Relaxed structures from a DFT study of these cases:
- atomic O on the Ir(100) surface; 1.7 O atoms/nm²
- subsurface interstitial O under the Ir(100) surface; 1.7 O atoms/nm²
- inward diffusion of O at the Ir(100) surface; 1.7 O atoms/nm²
- outward diffusion of O at the Ir(100) surface; 1.7 O atoms/nm²
- the transition state for diffusion of O into the Ir(100) surface; 1.7 O atoms/nm²

They can include metastable forms, forms that only their symmetry keeps from distorting, and reference structures, such as a clean host or a free molecule. Many lattices were held, and may come from another functional. Learned potentials proposed many of the starting structures, and made any amorphous part.

A slab (48 Ir and 1 O atoms), relaxed in rev-vdW-DF2 with the first 16 atoms held:
49
Lattice="7.7231 0 0 0 7.7231 0 0 0 23.2" pbc="T T F"
Ir 1.931 0 5.5
Ir 5.792 0 5.5
Ir 0 1.931 5.5
Ir 3.862 1.931 5.5
Ir 1.931 3.862 5.5
Ir 5.792 3.862 5.5
Ir 0 5.792 5.5
Ir 3.862 5.792 5.5
Ir 0 0 7.431
Ir 3.862 0 7.431
Ir 1.931 1.931 7.431
Ir 5.792 1.931 7.431
Ir 0 3.862 7.431
Ir 3.862 3.862 7.431
Ir 1.931 5.792 7.431
Ir 5.792 5.792 7.431
Ir 1.928 0 9.353
Ir 5.792 0 9.351
Ir 0 1.931 9.353
Ir 3.861 1.934 9.353
Ir 1.931 3.861 9.353
Ir 5.793 3.858 9.354
Ir 0.003 5.792 9.353
Ir 3.862 5.792 9.352
Ir 3.862 0 11.299
Ir 1.933 1.928 11.288
Ir 5.789 1.923 11.286
Ir 3.865 3.869 11.286
Ir 7.721 3.864 11.288
Ir 1.939 5.796 11.286
Ir 5.792 5.793 11.299
Ir 7.715 7.72 11.286
Ir 5.799 0.006 13.241
Ir 0 1.931 13.218
Ir 3.87 1.914 13.229
Ir 1.932 3.862 13.219
Ir 5.785 3.879 13.229
Ir 3.856 5.786 13.241
Ir 7.706 5.801 13.229
Ir 1.948 7.715 13.229
Ir 1.927 1.935 15.046
Ir 0.005 3.857 15.046
Ir 0.028 0.017 15.052
Ir 5.81 1.959 15.052
Ir 3.845 3.834 15.053
Ir 1.904 5.775 15.052
Ir 3.799 0.063 15.153
Ir 5.855 5.73 15.153
O 4.83 6.76 16.432

A slab (48 Ir and 1 O atoms), relaxed in rev-vdW-DF2 with the first 16 atoms held:
49
Lattice="7.7231 0 0 0 7.7231 0 0 0 23.2" pbc="T T F"
Ir 1.931 0 5.5
Ir 5.792 0 5.5
Ir 0 1.931 5.5
Ir 3.862 1.931 5.5
Ir 1.931 3.862 5.5
Ir 5.792 3.862 5.5
Ir 0 5.792 5.5
Ir 3.862 5.792 5.5
Ir 0 0 7.431
Ir 3.862 0 7.431
Ir 1.931 1.931 7.431
Ir 5.792 1.931 7.431
Ir 0 3.862 7.431
Ir 3.862 3.862 7.431
Ir 1.931 5.792 7.431
Ir 5.792 5.792 7.431
Ir 0 5.792 9.345
Ir 1.933 0.003 9.351
Ir 5.79 0.003 9.351
Ir 0 1.931 9.352
Ir 3.861 1.931 9.359
Ir 1.933 3.859 9.352
Ir 5.789 3.859 9.351
Ir 3.861 5.792 9.352
Ir 1.923 1.931 11.298
Ir 5.8 1.931 11.297
Ir -0.001 3.862 11.283
Ir 3.861 3.869 11.297
Ir 1.93 5.792 11.284
Ir 5.794 5.792 11.282
Ir 0 7.722 11.283
Ir 3.861 7.715 11.297
Ir 1.933 0.002 13.22
Ir 5.789 0.002 13.219
Ir 3.861 1.93 13.218
Ir 1.933 3.859 13.22
Ir 5.789 3.858 13.22
Ir 7.722 5.792 13.18
Ir 0 1.93 13.28
Ir 3.862 5.792 13.28
Ir 3.861 0.019 15.063
Ir 1.951 1.93 15.063
Ir 5.772 1.93 15.063
Ir 3.86 3.841 15.062
Ir 7.721 3.869 15.08
Ir 1.921 5.791 15.082
Ir 5.798 5.791 15.077
Ir 7.721 7.713 15.08
O 0.023 5.792 16.205

A slab (48 Ir and 1 O atoms), relaxed in rev-vdW-DF2 with the first 16 atoms held:
49
Lattice="7.7231 0 0 0 7.7231 0 0 0 23.2" pbc="T T F"
Ir 1.931 0 5.5
Ir 5.792 0 5.5
Ir 0 1.931 5.5
Ir 3.862 1.931 5.5
Ir 1.931 3.862 5.5
Ir 5.792 3.862 5.5
Ir 0 5.792 5.5
Ir 3.862 5.792 5.5
Ir 0 0 7.431
Ir 3.862 0 7.431
Ir 1.931 1.931 7.431
Ir 5.792 1.931 7.431
Ir 0 3.862 7.431
Ir 3.862 3.862 7.431
Ir 1.931 5.792 7.431
Ir 5.792 5.792 7.431
Ir 1.958 0.001 9.338
Ir 3.834 1.93 9.338
Ir 5.794 3.889 9.338
Ir 7.722 5.765 9.338
Ir 5.793 0.001 9.368
Ir 7.722 1.93 9.368
Ir 1.925 3.856 9.374
Ir 3.867 5.798 9.374
Ir 5.65 2.073 11.173
Ir 0.142 7.581 11.173
Ir 3.866 0.003 11.34
Ir 1.926 1.927 11.34
Ir 3.833 3.889 11.335
Ir 7.72 3.857 11.34
Ir 1.959 5.764 11.335
Ir 5.796 5.796 11.34
O 6.758 0.965 12.347
Ir 1.911 0.019 13.276
Ir 3.882 1.911 13.276
Ir 5.812 3.841 13.276
Ir 1.955 3.885 13.28
Ir 3.838 5.768 13.28
Ir 7.704 5.812 13.276
Ir 0.146 2.076 13.541
Ir 5.646 7.577 13.541
Ir 3.881 3.842 15.13
Ir 1.912 5.811 15.13
Ir 5.778 1.944 15.159
Ir 2.041 1.967 15.214
Ir 0.037 3.971 15.213
Ir 5.756 5.682 15.214
Ir 0.014 7.708 15.159
Ir 3.752 7.685 15.214

A slab (48 Ir and 1 O atoms), relaxed in rev-vdW-DF2 with the first 16 atoms held:
49
Lattice="7.7231 0 0 0 7.7231 0 0 0 23.2" pbc="T T F"
Ir 1.931 0 5.5
Ir 5.792 0 5.5
Ir 0 1.931 5.5
Ir 3.862 1.931 5.5
Ir 1.931 3.862 5.5
Ir 5.792 3.862 5.5
Ir 0 5.792 5.5
Ir 3.862 5.792 5.5
Ir 0 0 7.431
Ir 3.862 0 7.431
Ir 1.931 1.931 7.431
Ir 5.792 1.931 7.431
Ir 0 3.862 7.431
Ir 3.862 3.862 7.431
Ir 1.931 5.792 7.431
Ir 5.792 5.792 7.431
Ir 1.931 0 9.348
Ir 5.793 0 9.349
Ir 0 1.929 9.349
Ir 1.931 3.863 9.35
Ir 0 5.792 9.347
Ir 3.861 5.792 9.35
Ir 3.859 1.929 9.365
Ir 5.794 3.863 9.365
Ir 7.713 0.01 11.287
Ir 1.918 1.937 11.286
Ir 5.791 1.933 11.305
Ir 0.012 3.857 11.286
Ir 3.863 3.86 11.307
Ir 1.941 5.782 11.287
Ir 5.788 5.805 11.286
Ir 3.867 7.71 11.286
Ir 5.786 0.005 13.248
Ir 3.78 1.851 13.187
Ir 5.875 3.943 13.188
Ir 0.007 5.8 13.199
Ir 3.869 5.787 13.249
Ir 1.927 7.718 13.198
Ir 7.717 1.937 13.252
Ir 1.936 3.856 13.251
O 4.829 2.895 14.588
Ir 3.87 0.014 15.09
Ir 1.944 1.94 15.09
Ir 7.712 3.853 15.089
Ir 5.786 5.778 15.089
Ir 1.87 5.858 15.057
Ir 0.065 7.659 15.056
Ir 6.094 1.598 15.529
Ir 3.555 4.185 15.528

A slab (48 Ir and 1 O atoms), relaxed in rev-vdW-DF2 with the first 16 atoms held:
49
Lattice="7.7231 0 0 0 7.7231 0 0 0 23.2" pbc="T T F"
Ir 1.931 0 5.5
Ir 5.792 0 5.5
Ir 0 1.931 5.5
Ir 3.862 1.931 5.5
Ir 1.931 3.862 5.5
Ir 5.792 3.862 5.5
Ir 0 5.792 5.5
Ir 3.862 5.792 5.5
Ir 0 0 7.431
Ir 3.862 0 7.431
Ir 1.931 1.931 7.431
Ir 5.792 1.931 7.431
Ir 0 3.862 7.431
Ir 3.862 3.862 7.431
Ir 1.931 5.792 7.431
Ir 5.792 5.792 7.431
Ir 3.859 1.931 9.346
Ir 5.792 3.863 9.348
Ir 3.862 5.792 9.347
Ir 1.926 7.717 9.35
Ir 5.796 7.717 9.342
Ir 7.718 1.936 9.38
Ir 1.926 3.868 9.356
Ir 7.721 5.793 9.357
Ir 0.016 0.03 11.306
Ir 3.855 0.022 11.261
Ir 1.895 1.933 11.343
Ir 5.824 1.922 11.296
Ir 3.855 3.834 11.255
Ir 7.717 3.856 11.305
Ir 1.928 5.801 11.274
Ir 5.785 5.809 11.28
Ir 5.796 0.031 13.149
Ir 5.804 3.833 13.148
Ir 3.863 1.931 13.171
Ir 1.913 3.865 13.18
Ir 3.892 5.761 13.208
Ir 7.705 5.824 13.234
Ir 2.029 7.668 13.184
O 1.147 0.457 15
Ir 0.009 3.863 15.014
Ir 1.985 5.728 15.048
Ir 5.804 2.017 15.066
Ir 3.78 3.804 15.066
Ir 5.701 5.53 15.12
Ir 3.977 7.689 15.097
Ir 7.061 7.566 15.381
Ir 0.992 1.994 16.107
Ir 3.381 1.903 16.532

A slab (48 Ir and 1 O atoms), relaxed in rev-vdW-DF2 with the first 16 atoms held:
49
Lattice="7.7231 0 0 0 7.7231 0 0 0 23.2" pbc="T T F"
Ir 1.931 0 5.5
Ir 5.792 0 5.5
Ir 0 1.931 5.5
Ir 3.862 1.931 5.5
Ir 1.931 3.862 5.5
Ir 5.792 3.862 5.5
Ir 0 5.792 5.5
Ir 3.862 5.792 5.5
Ir 0 0 7.431
Ir 3.862 0 7.431
Ir 1.931 1.931 7.431
Ir 5.792 1.931 7.431
Ir 0 3.862 7.431
Ir 3.862 3.862 7.431
Ir 1.931 5.792 7.431
Ir 5.792 5.792 7.431
Ir 5.791 3.868 9.339
Ir 1.925 7.72 9.347
Ir 5.798 7.715 9.345
Ir 3.856 1.929 9.351
Ir 7.721 1.936 9.372
Ir 1.927 3.869 9.359
Ir 0.001 5.795 9.357
Ir 3.858 5.791 9.354
Ir 0.013 0.035 11.309
Ir 3.846 0.018 11.285
Ir 1.892 1.926 11.348
Ir 5.813 1.938 11.282
Ir 0 3.847 11.29
Ir 3.866 3.837 11.269
Ir 1.936 5.799 11.274
Ir 5.787 5.802 11.292
Ir 5.786 0.074 13.102
Ir 5.849 3.813 13.131
Ir 3.845 1.937 13.185
Ir 1.912 3.879 13.166
Ir 3.935 5.754 13.244
Ir 7.703 5.795 13.212
Ir 2.015 7.662 13.191
Ir 0.061 3.78 15.005
Ir 1.966 5.747 15.05
O 1.019 0.059 15.093
Ir 5.772 2.043 15.096
Ir 3.561 3.706 15.178
Ir 4.079 7.626 15.157
Ir 5.593 5.171 15.313
Ir 6.817 7.335 15.336
Ir 0.731 1.749 16.054
Ir 3.126 1.747 16.474

A slab (48 Ir and 1 O atoms), relaxed in rev-vdW-DF2 with the first 16 atoms held:
49
Lattice="7.7231 0 0 0 7.7231 0 0 0 23.2" pbc="T T F"
Ir 1.931 0 5.5
Ir 5.792 0 5.5
Ir 0 1.931 5.5
Ir 3.862 1.931 5.5
Ir 1.931 3.862 5.5
Ir 5.792 3.862 5.5
Ir 0 5.792 5.5
Ir 3.862 5.792 5.5
Ir 0 0 7.431
Ir 3.862 0 7.431
Ir 1.931 1.931 7.431
Ir 5.792 1.931 7.431
Ir 0 3.862 7.431
Ir 3.862 3.862 7.431
Ir 1.931 5.792 7.431
Ir 5.792 5.792 7.431
Ir 3.864 1.934 9.347
Ir 3.862 5.792 9.343
Ir 5.796 7.72 9.344
Ir 7.715 1.934 9.379
Ir 1.927 3.865 9.352
Ir 5.79 3.864 9.352
Ir 7.718 5.788 9.355
Ir 1.927 7.714 9.355
Ir 0.002 0.022 11.287
Ir 3.869 0.02 11.254
Ir 1.907 1.943 11.318
Ir 5.827 1.923 11.309
Ir 3.854 3.841 11.267
Ir 7.719 3.846 11.31
Ir 1.921 5.792 11.269
Ir 5.786 5.795 11.283
Ir 2.031 7.699 13.142
Ir 5.77 0.003 13.184
Ir 3.89 1.945 13.18
Ir 5.81 3.829 13.199
Ir 1.908 3.883 13.209
Ir 3.846 5.767 13.21
Ir 7.709 5.801 13.204
O 0.808 1.096 14.231
Ir 1.921 5.821 15.045
Ir 5.798 1.959 15.114
Ir 3.816 3.853 15.054
Ir 7.662 3.991 15.103
Ir 5.695 5.726 15.052
Ir 3.867 7.712 15.07
Ir 7.385 7.529 15.29
Ir 0.989 1.982 15.924
Ir 3.303 1.926 16.48

A slab (48 Ir and 1 O atoms), relaxed in rev-vdW-DF2 with the first 16 atoms held:
49
Lattice="7.7231 0 0 0 7.7231 0 0 0 23.2" pbc="T T F"
Ir 1.931 0 5.5
Ir 5.792 0 5.5
Ir 0 1.931 5.5
Ir 3.862 1.931 5.5
Ir 1.931 3.862 5.5
Ir 5.792 3.862 5.5
Ir 0 5.792 5.5
Ir 3.862 5.792 5.5
Ir 0 0 7.431
Ir 3.862 0 7.431
Ir 1.931 1.931 7.431
Ir 5.792 1.931 7.431
Ir 0 3.862 7.431
Ir 3.862 3.862 7.431
Ir 1.931 5.792 7.431
Ir 5.792 5.792 7.431
Ir 3.856 1.931 9.349
Ir 5.791 3.866 9.349
Ir 1.926 7.717 9.341
Ir 5.797 0.008 9.353
Ir 7.721 1.932 9.356
Ir 1.934 3.857 9.352
Ir 0.004 5.791 9.365
Ir 3.864 5.792 9.354
Ir 1.919 1.929 11.289
Ir 5.794 1.937 11.291
Ir 0.004 3.884 11.298
Ir 3.87 3.856 11.292
Ir 1.914 5.775 11.301
Ir 5.817 5.802 11.301
Ir -0.001 7.7 11.32
Ir 3.848 7.72 11.268
Ir 3.848 5.799 13.137
Ir 1.961 0.017 13.154
Ir 5.791 0.012 13.162
Ir 3.871 1.897 13.167
Ir 7.684 1.931 13.215
Ir 1.878 3.878 13.166
Ir 5.868 3.907 13.171
O 0.878 6.829 14.8
Ir 0.066 3.859 15.048
Ir 6.631 6.384 15.118
Ir 3.938 7.607 15.092
Ir 5.489 2.245 15.178
Ir 2.276 5.393 15.236
Ir 1.219 1.166 15.374
Ir 2.932 2.894 15.397
Ir 4.766 4.771 15.363
Ir 6.818 0.702 16.429

A slab (48 Ir and 1 O atoms), relaxed in rev-vdW-DF2 with the first 16 atoms held:
49
Lattice="7.7231 0 0 0 7.7231 0 0 0 23.2" pbc="T T F"
Ir 1.931 0 5.5
Ir 5.792 0 5.5
Ir 0 1.931 5.5
Ir 3.862 1.931 5.5
Ir 1.931 3.862 5.5
Ir 5.792 3.862 5.5
Ir 0 5.792 5.5
Ir 3.862 5.792 5.5
Ir 0 0 7.431
Ir 3.862 0 7.431
Ir 1.931 1.931 7.431
Ir 5.792 1.931 7.431
Ir 0 3.862 7.431
Ir 3.862 3.862 7.431
Ir 1.931 5.792 7.431
Ir 5.792 5.792 7.431
Ir 1.927 0.003 9.347
Ir 5.796 0.003 9.347
Ir 1.927 3.859 9.347
Ir 5.796 3.859 9.347
Ir 3.862 5.793 9.348
Ir 0 1.931 9.357
Ir 3.862 1.931 9.358
Ir 0 5.792 9.368
Ir 1.943 1.931 11.28
Ir 5.782 1.931 11.28
Ir 0 3.877 11.284
Ir 3.862 3.891 11.263
Ir 1.901 5.793 11.307
Ir 5.823 5.793 11.307
Ir 0 7.708 11.286
Ir 3.862 7.694 11.264
Ir 1.919 0 13.177
Ir 5.805 0 13.178
Ir 3.862 1.931 13.199
Ir 1.92 3.863 13.176
Ir 5.804 3.863 13.176
Ir 3.862 5.792 13.224
Ir 0.001 1.933 13.274
Ir 0.001 3.973 14.945
Ir 0.001 7.611 14.95
Ir 1.961 1.931 15.04
Ir 5.764 1.931 15.039
Ir 1.896 5.791 15.038
Ir 5.83 5.791 15.038
Ir 3.862 0.053 15.098
Ir 3.862 3.809 15.098
O 0 5.811 16.155
Ir 3.863 5.793 16.671

A slab (48 Ir and 1 O atoms), relaxed in rev-vdW-DF2 with the first 16 atoms held:
49
Lattice="7.7231 0 0 0 7.7231 0 0 0 23.2" pbc="T T F"
Ir 1.931 0 5.5
Ir 5.792 0 5.5
Ir 0 1.931 5.5
Ir 3.862 1.931 5.5
Ir 1.931 3.862 5.5
Ir 5.792 3.862 5.5
Ir 0 5.792 5.5
Ir 3.862 5.792 5.5
Ir 0 0 7.431
Ir 3.862 0 7.431
Ir 1.931 1.931 7.431
Ir 5.792 1.931 7.431
Ir 0 3.862 7.431
Ir 3.862 3.862 7.431
Ir 1.931 5.792 7.431
Ir 5.792 5.792 7.431
Ir 0.001 1.934 9.342
Ir 3.863 1.931 9.346
Ir 1.932 0 9.352
Ir 5.787 0.002 9.357
Ir 1.935 3.856 9.357
Ir 5.795 3.857 9.355
Ir 0.003 5.788 9.372
Ir 3.861 5.788 9.358
Ir 7.7 0.002 11.27
Ir 1.918 1.927 11.282
Ir 5.787 1.937 11.275
Ir 3.881 3.86 11.294
Ir 7.722 3.867 11.303
Ir 1.934 5.776 11.259
Ir 5.822 5.791 11.317
Ir 3.862 7.719 11.277
Ir 7.667 1.922 13.143
Ir 1.907 0.047 13.215
Ir 3.871 1.912 13.212
Ir 1.952 3.789 13.197
Ir 3.84 5.786 13.163
Ir 5.757 7.686 13.224
Ir 5.86 3.977 13.28
O 0.679 6.099 13.5
Ir 6.868 5.933 14.915
Ir 5.717 1.951 15.05
Ir 3.89 3.944 15.083
Ir 1.855 5.739 15.074
Ir 3.838 7.665 15.09
Ir 2.218 1.974 15.185
Ir 0.108 3.556 15.164
Ir 0.094 0.548 15.347
Ir 4.923 5.823 16.253

A slab (48 Ir and 1 O atoms), relaxed in rev-vdW-DF2 with the first 16 atoms held:
49
Lattice="7.7231 0 0 0 7.7231 0 0 0 23.2" pbc="T T F"
Ir 1.931 0 5.5
Ir 5.792 0 5.5
Ir 0 1.931 5.5
Ir 3.862 1.931 5.5
Ir 1.931 3.862 5.5
Ir 5.792 3.862 5.5
Ir 0 5.792 5.5
Ir 3.862 5.792 5.5
Ir 0 0 7.431
Ir 3.862 0 7.431
Ir 1.931 1.931 7.431
Ir 5.792 1.931 7.431
Ir 0 3.862 7.431
Ir 3.862 3.862 7.431
Ir 1.931 5.792 7.431
Ir 5.792 5.792 7.431
Ir 0 1.931 9.346
Ir 3.864 1.934 9.346
Ir 5.784 0.005 9.355
Ir 1.937 3.864 9.357
Ir 5.795 3.856 9.352
Ir 0.006 5.787 9.365
Ir 3.865 5.79 9.36
Ir 1.932 7.717 9.351
Ir 1.92 1.925 11.266
Ir 5.785 1.929 11.263
Ir 3.878 3.87 11.282
Ir 7.722 3.886 11.304
Ir 1.888 5.793 11.317
Ir 5.824 5.795 11.29
Ir 3.851 7.715 11.273
Ir 7.718 7.7 11.304
Ir 7.679 1.908 13.097
Ir 1.909 0.04 13.218
Ir 3.885 1.93 13.162
Ir 1.926 3.847 13.189
Ir 3.812 5.796 13.158
Ir 5.782 7.656 13.213
Ir 5.894 4.029 13.293
Ir 6.933 5.918 14.837
Ir 5.709 1.961 15.02
Ir 1.866 5.748 15.016
Ir 0.155 3.488 15.13
Ir 3.91 3.967 15.052
Ir 3.846 7.674 15.055
Ir 2.339 2.006 15.224
Ir 0.148 0.687 15.393
Ir 4.939 5.837 16.177
O 0.545 6.694 16.274
